Li₅N₄Re (Pmmn) / r²SCAN / 5d-projected electron count per Re site in the occupied bands 4.3 / normalized first moment of the occupied Re 5d projected density of states about the VBM -3.99 eV / 2p-projected electron count per N site in the occupied bands 4.4 / normalized first moment of the occupied N 2p projected density of states about the VBM -1.90 eV
CoPt₃ (P6₃/mmc) / r²SCAN / nearest-neighbour Pt–Pt distance 2.71 angstrom / minimum Co–Pt interatomic distance 2.73 angstrom
CoKO₃Rb (P2₁/m) / HSE / calculated Eg^dir 2.30 eV
SrMgSi2 (Pnma) / r²SCAN / plasma energy ħω_p 2.28 eV / √⟨v_F²⟩ 3.90 ×10⁵ m/s / ρλ 39.8 ×10⁻¹⁶ Ω m² / smallest principal plasma frequency 1.78 eV / ħω_p (max) 2.89 eV / ρ0λ along the best axis 25.6 ×10⁻¹⁶ Ω m²
Au₅Ba (P6/mmm) / r²SCAN / imaginary part of the interband dielectric function at 0.5 eV 64 / imaginary part of the interband dielectric function at 0.75 eV 26 / imaginary part of the interband dielectric function at 1 eV 14 / imaginary part of the interband dielectric function at 1.25 eV 11 / imaginary part of the interband dielectric function at 1.5 eV 9.2 / imaginary part of the interband dielectric function at 2 eV 9.6
SrAu2Si2 (P4/nmm) / r²SCAN / unscreened intraband plasma energy 5.35 eV / minimum unscreened plasma energy over polarizations 4.37 eV / lowest plasmon frequency 13.29 eV / −ε1/ε2 at 633 nm 0.36 / solar absorptance of an opaque sample 38 % / daylight transmittance of a 10 nm film 35 %
NbPd₂Zr₃ (P4/mmm) / r²SCAN / unscreened intraband plasma energy 4.35 eV / minimum unscreened plasma energy over polarizations 3.58 eV / lowest plasmon frequency 11.54 eV / −ε1/ε2 at 633 nm 0.55 / solar absorptance of an opaque sample 34 % / daylight transmittance of a 10 nm film 27 %
N₂TiV (P4/mmm) / r²SCAN / L* value 82 / CIELAB a* (+ red, − green) 0.00 / b* coordinate in CIELAB colour space 19 / C*ab 19
Ba2Sr3CaMg2Si4O16 (P3m1) / r²SCAN with spin–orbit coupling / SOC-induced valence-band spin splitting 2 meV / spin splitting of the conduction band 0.00 meV
SrIrO3 (R-3c) / r²SCAN / minimum Ir–O interatomic distance 2.02 angstrom / minimum Sr–O interatomic distance 2.42 angstrom
Ag₂Au₅Cu₂ (C2/m) / r²SCAN / average Bader charge of Cu 0.37 e / average Bader charge of Ag 0.18 e / average Bader charge of Au -0.22 e
BeLi₂O₄Pb (I4̄) / r²SCAN / average Bader volume per Li atom 3.0 Å³ / average Bader volume per Pb atom 17.2 Å³ / average Bader volume per Be atom 1.4 Å³ / average Bader volume per O atom 15.2 Å³
AsIrNa (P4/nmm) / r²SCAN / enthalpy of formation -0.4 eV per atom
Hf₂PdPt₃ (P4mm) / r²SCAN / 5d-projected electron count per Hf site in the occupied bands 2.9 / Hf 5d-band center vs. EF (occupied states) -2.93 eV / 4d-projected electron count per Pd site in the occupied bands 9.3 / Pd 4d-band center vs. EF (occupied states) -2.86 eV / 5d-projected electron count per Pt site in the occupied bands 9.0 / Pt 5d-band center vs. EF (occupied states) -3.09 eV
Bi₄PaPrSr₂ (P2/m) / r²SCAN+rVV10 (remark: 4f levels left out) / energy above the convex hull 12 meV/atom / mass per unit volume 8.04 g/cc / formation energy per atom including spin-orbit coupling -0.922 eV per atom
AuHfIn₂ (P4/mmm) / r²SCAN / plasma energy ħω_p 5.03 eV / √⟨v_F²⟩ 7.21 ×10⁵ m/s / ρλ 15.3 ×10⁻¹⁶ Ω m² / smallest principal plasma frequency 4.91 eV / ħω_p (max) 5.25 eV / ρ0λ along the best axis 13.2 ×10⁻¹⁶ Ω m²
Br₆Ga₂NpTl (P2₁/c) / r²SCAN+U / calculated bandgap energy 2.7 eV
Al₂BaGeO₆ (C2/c) / r²SCAN shifted to the HSE06 gap / direct absorption onset at α = 1 μm⁻¹ 6.29 eV / calculated absorption onset relative to the band gap 0.44 eV / direct absorption onset at α = 10 μm⁻¹ 7.05 eV / α_direct at λ = 589 nm 0.00 per μm / ideal PCE at 0.5 μm absorber thickness (direct transitions only) 0.0 %
N₂UZr (R3̄m) / r²SCAN / minimum Zr–N interatomic distance 2.29 angstrom / minimum U–N interatomic distance 2.46 angstrom
Br₆H₁₆HgN₄ (P4/mnc) / r²SCAN+rVV10 shifted to the HSE06 gap / direct absorption onset at α = 1 μm⁻¹ 3.55 eV / calculated absorption onset relative to the band gap 0.32 eV / direct absorption onset at α = 10 μm⁻¹ 3.99 eV / α_direct at λ = 589 nm 0.00 per μm / ideal PCE at 0.5 μm absorber thickness (direct transitions only) 1.1 %
RuSiTa (P6̄2m) / r²SCAN / bulk resistivity times mean free path along the axis where the product is largest 25.6 ×10⁻¹⁶ Ω m²
B₄Ir₂La₂Rh₃ (Fmmm) / r²SCAN / DOS at the Fermi level 0.34 per eV per atom
CdCl₂Cu₂O₈Te₃ (P2/c) / r²SCAN+U+rVV10 / 3d-projected electron count per Cu site in the occupied bands 9.2 / normalized first moment of the occupied Cu 3d projected density of states about the VBM -3.24 eV / 4d-projected electron count per Cd site in the occupied bands 10 / normalized first moment of the occupied Cd 4d projected density of states about the VBM -6.71 eV / 5s-projected electron count per Te site in the occupied bands 1.4 / normalized first moment of the occupied Te 5s projected density of states about the VBM -8.37 eV
AgAlSe₄Si (I4̄) / r²SCAN+rVV10 / average Bader volume per Ag atom 22.4 Å³ / average Bader volume per Al atom 6.4 Å³ / average Bader volume per Si atom 8.7 Å³ / average Bader volume per Se atom 34.3 Å³
Ge₂MnSc₂ (C2/m) / r²SCAN / 4p-projected electron count per Ge site in the occupied bands 3.3 / Ge 4p-band center vs. EF (occupied states) -3.22 eV
NiCu5Al2 (P4/mmm) / r²SCAN / main component Vzz of the EFG tensor at Ni -4.64 ×10²¹ V/m² / EFG asymmetry parameter η at the Ni site 0.00 / magnitude of the Ni quadrupole coupling constant 18.2 MHz / highest pure quadrupole resonance frequency of nickel 9.09 MHz
Al₃Mn₄Ti₂ (P3̄m1) / r²SCAN / C11 203 GPa / C12 57.5 GPa / C13 15.3 GPa / C33 238 GPa / C44 58.6 GPa / C14 28.8 GPa
Co₂Hf₈Mn (C2/m) / r²SCAN / average Bader charge of Hf 0.79 e / average Bader charge of Mn -2.05 e / average Bader charge of Co -2.12 e
Pt₆Sc₅Zr (Immm) / r²SCAN / reflectivity at 450 nm 14 % / reflectivity at 550 nm 54 % / reflectivity at 633 nm 60 % / reflectivity at 650 nm 61 %
C₄H₉Br₂NO₂ (P2₁2₁2₁) / r²SCAN+rVV10 shifted to the HSE06 gap / refractive index n (λ → ∞) 1.63 / ε∞ 2.65 / real part of the complex refractive index at 589 nm 1.65 / birefringence in the long-wavelength limit 0.033 / birefringence value (Δn) at λ = 589 nm 0.035 / Abbe number 47
CuAsF5 (C2/c) / r²SCAN+U+rVV10 / 3d-projected electron count per Cu site in the occupied bands 9.1 / normalized first moment of the occupied Cu 3d projected density of states about the VBM -2.74 eV / 4s-projected electron count per As site in the occupied bands 1.6 / normalized first moment of the occupied As 4s projected density of states about the VBM -6.36 eV / 4p-projected electron count per As site in the occupied bands 1.3 / normalized first moment of the occupied As 4p projected density of states about the VBM -4.18 eV
C₁₆H₁₀N₄O₈Zn₂ (P2₁/c) / r²SCAN+rVV10 / minimum N–H interatomic distance 1.02 angstrom / minimum C–H interatomic distance 1.07 angstrom / minimum C–O interatomic distance 1.24 angstrom / minimum C–N interatomic distance 1.33 angstrom / nearest-neighbour C–C distance 1.37 angstrom / minimum Zn–N interatomic distance 2.04 angstrom